crystal & system & theory & remark & a-axis soft-mode frequency [cm⁻¹] & soft-mode frequency (E ∥ b) [cm⁻¹] & c-axis soft-mode frequency [cm⁻¹] & soft-mode fraction of the ionic dielectric tensor component ε$_{ion}$,aa & b-axis soft-mode contribution normalized to the b-axis ionic dielectric constant & soft-mode fraction of the ionic dielectric tensor component ε$_{ion}$,cc \\
\hline
Ruddlesden-Popper phase Sr$_{5}$Ti$_{4}$O$_{13}$ with 2 Ba substituted for Sr in a cell of 2 formula units & lowest arrangement found, stress-free, space group Cm, the ideal Ruddlesden-Popper cell's axes a ≤ b & r2SCAN+rVV10 & this method missed its lab check; functionals disagree on whether it's polar; the cell is polar, so this may be a frozen ferroelectric's response & 52 & 52 & 176 & 0.29 & 0.29 & 0.18 \\
Er/Ta co-substituted anatase TiO$_{2}$ with 1 Er and 1 Ta on the Ti sublattice per 16 f.u. & stress-free P1 structure, lowest-energy arrangement identified, parent anatase axes, a ≤ b & DFT (LDA) & the same calculation in r2SCAN+rVV10 missed its lab check; the cell is polar, so this may be a frozen ferroelectric's response & 108 & 235 & 307 & 0.11 & 0.53 & 0.15 \\
perovskite SrZrO$_{3}$ with 1 Zn and 2 Nb both substituting for Zr per 8 formula units & lowest-energy config. found, stress = 0, SG P$\bar{1}$, pseudocubic a ≤ b ≤ c & DFT-PBEsol & the same calculation in r2SCAN+rVV10 missed its lab check & 153 & 82 & 94 & 0.08 & 0.09 & 0.09 \\
Ruddlesden-Popper Ba3Hf2O7 & (001) film at -2% biaxial strain, space group Ccce, the ideal Ruddlesden-Popper cell's axes a ≤ b & DFT (LDA) & the same calculation in r2SCAN+rVV10 missed its lab check; r2SCAN+rVV10 missed a lab check of how strain shifts anatase's soft mode & 120 & 120 & 141 & 0.14 & 0.14 & 0.20 \\